Calculated properties

| compound | symmetry | system | functional | electron work function [eV] |
|---|---|---|---|---|
| V₂W | P-3m1, trigonal | (02-21) slab | r2SCAN | 4.17 |